DFT results

low-density amorphous InGaZnO₄ (5.24 g/cm³) with an O vacancy, mean over 4 sites with 2 Ga + 1 Zn around the O site
functional: HSE06
remark: a learned potential made the glass; not checked against measurements
minimum activation energy for a single vacancy jump, charge state +2: 0.52 eV

H interstitial in 1:4:1 (In:Ga:Zn) amorphous In-Ga-Zn oxide, mean over 3 sites with 1 In around the site
functional: HSE06
remark: a learned potential made the glass; not checked against measurements; in r2SCAN it would probably ionise first at some sites
ΔE‡ of the lowest-barrier H hop among metals, defect charge -1: 0.54 eV

H_i in a-In-Ga-O (In:Ga = 1:5), mean over 11 sites with 1 Ga around the site
functional: HSE06
remark: a learned potential made the glass; not checked against measurements; in r2SCAN it would probably ionise first at some sites
ΔE‡ of the lowest-barrier H hop among metals, defect charge -1: 0.89 eV

H interstitial in 3:2:1 (In:Ga:Zn) amorphous In-Ga-Zn oxide, mean over 5 sites with 2 In around the site
functional: HSE06
remark: a learned potential made the glass; not checked against measurements; in r2SCAN it would probably ionise first at some sites; a larger cell would probably lower r2SCAN's barrier at some sites
Ea,min of the single hop from H on metal to hydroxyl, q = -1: 0.87 eV

intact H₂ molecule in the interstitial space of amorphous In–Ga–Zn oxide (In/Ga/Zn = 1/2/1), mean over sites beside voids
functional: DD-PBE0
remark: a learned potential made the glass; not checked against measurements
smallest single-jump activation barrier for converting H₂ into one metal-coordinated H and one OH (q = 0): 0.56 eV
lowest barrier for an elementary H₂ migration step at charge 0: 0.95 eV

interstitial H in amorphous In-Ga oxide (In:Ga = 2:1), mean over sites
functional: DD-PBE0
remark: a learned potential made the glass; not checked against measurements; in r2SCAN it would probably ionise first at some sites
ΔE‡ of the lowest-barrier H hop among metals, defect charge -1: 0.80 eV

H_i in a-Ga-Zn-O (Ga:Zn = 2:1), mean over 9 sites with 2 Ga around the hydroxyl's O
functional: HSE06
remark: a learned potential made the glass; not checked against measurements
smallest single-jump barrier for the proton to move to another O, charge +1: 0.69 eV

an interstitial H2 molecule in amorphous In-Ga-Zn oxide (In:Ga:Zn = 2:1:2), mean over sites beside voids
functional: HSE06
remark: a learned potential made the glass; not checked against measurements
smallest single-jump activation barrier for converting H₂ into one metal-coordinated H and one OH (q = 0): 0.40 eV
lowest barrier for an elementary H₂ migration step at charge 0: 0.73 eV